Task: estimate the HSE result for MoNb in Fd-3m (with the lattice vectors of TaNb) (remark: doubtful).
Answer: avg. Fermi velocity vF 7.525 10⁵ m/s

Q: What does GGA-PBEsol give for NbW4Mo in C2/m ([010] axis strained uniaxially by +1.5%)?
A: The cell volume per atom is 16.0 Å³ per atom.

Task: estimate the GGA-PBEsol result for MgPtZn in Amm2.
Answer: DOS within ~0.2 eV of EF 0.271 states/eV per atom, G_Hill 53.37 GPa, aggregate Young's modulus Y (VRH) 140.6 GPa, orientationally averaged unscreened plasma frequency 6.043 eV, ρ × λ (directional average) 12.69 10⁻¹⁶ Ω m² and ν (Hill average) 0.317

Q: What does r²SCAN+D3(BJ)-ATM give for Cs2SnBrI3 in Immm (remark: doubtful)?
A: The mean clamped-ion dielectric constant is 5.012 and the long-wavelength refractive index n∞ averaged over polarisation directions is 2.239.

Q: What does GGA-PBEsol give for Ba3Bi2 in P-3m1?
A: The crystallographic density Dx is 6.168 g/cm³, the avg. NN distance rNN is 3.545 angstrom, the unit-cell edge length a is 5.935 angstrom, the c-axis length is 7.323 angstrom and the average first-shell bond length around the Ba site is 3.941 angstrom.

Task: estimate the LDA result for MgZnZr2Rh2 in Imma (remark: doubtful: it includes the strain energy of another functional's geometry).
Answer: mixing energy relative to MgZrRh and ZnZrRh in the P4/nmm structure 2.064 meV per atom

Task: estimate the GGA-PBEsol result for ZnSe (zinc selenide) in R3m (ε_biax = +2% in the (0001) plane).
Answer: computed E_gap 1.09 eV
Measurements on unstrained ZnSe (zincblende, F-43m) find a band gap of 2.71 eV (300 K).

Task: estimate the MACE-MPA-0+D3(BJ) (machine-learned potential) result for AgNCO in Cmcm (remark: doubtful: it relaxed to a cell whose proportions differ from the given one's by over 8%).
Answer: formation energy from the elements 0.26 eV atom⁻¹

Task: estimate the GGA-PBEsol result for CsRbI2 in P-6m2.
Answer: εs 5.4

Task: estimate the GGA-PBEsol result for ZnAl2SiO6 in R3.
Answer: lowest zone-center optical phonon frequency (negative if imaginary) 133.0 cm^-1, mean clamped-ion dielectric constant 3.584, long-wavelength refractive index n∞ averaged over polarisation directions 1.893 and signed birefringence (nε − nω) -0.013

Task: estimate the PET-OMat-S (machine-learned potential) result for SrAl2C2 in P-3m1.
Answer: G_Hill 94.40 GPa, aggregate Young's modulus Y (VRH) 218.5 GPa, elastic stiffness coefficient c11 246.8 GPa, elastic stiffness coefficient c12 51.00 GPa, elastic stiffness coefficient c13 37.79 GPa and elastic stiffness coefficient c33 214.2 GPa

Task: estimate the r²SCAN+SOC result for Ta5NbRh2 in P-4m2.
Answer: formation energy from the elements -0.36 eV atom⁻¹

Q: What does HSE give for CaMg2Se3 in Immm?
A: The computed E_gap is 3.13 eV.

Task: estimate the SCAN result for MgGa2Se4 in Fd-3m.
Answer: effective mass of electrons 0.36 m₀

Q: What does HSE give for HfV5C3N3 in P3m1?
A: The computed E_gap is 0.00 eV.

Q: What does r²SCAN+rVV10 give for K2GeSeTe in P21/m?
A: The effective mass of electrons is 0.32 m₀.

Task: estimate the GGA-PBEsol result for Sn2Cd2SSe3 in R3m.
Answer: formation energy from the elements -0.47 eV atom⁻¹

Q: What does PET-OMAD-S (machine-learned potential) give for Rh2PdAuNi4Ge4 in I4mm (+1.6% (001) biaxial strain, out-of-plane dimension fixed) (remark: without LO-TO splitting)?
A: The highest Γ-point phonon frequency is 297 cm^-1.

Q: What does LAK give for WC-type niobium nitride in P-6m2 (under +2.4% shear between [11-20] and [0001])?
A: The DOS within ~0.2 eV of EF is 0.064 states/eV per atom, the E_strain is 4.235 meV per atom and the stress in shear is 5.077 GPa.

Task: estimate the GGA-PBEsol result for HfSc3Ti4P4 in I4mm.
Answer: formation energy from the elements -1.23 eV atom⁻¹

Task: estimate the LDA result for AuAsO2 in P21/m.
Answer: cell volume per atom 13.7 Å³ per atom

Task: estimate the PET-MAD-S 1.6+D3(BJ) (machine-learned potential) result for WAlO4 in C2/m (+3% shear strain between [100] and [010]).
Answer: E_strain 4.207 meV per atom and stress in shear 4.619 GPa

Q: What does HSE03 give for Sc2MnAuC in P4/mmm (P = 4 GPa) (remark: not the ground state)?
A: The magnetic moment per atom is 0.66 μ_B/atom.

Task: estimate the PET-OMat-S (machine-learned potential) result for V6Mn4CoPd in I4/mmm.
Answer: formation energy from the elements -0.18 eV atom⁻¹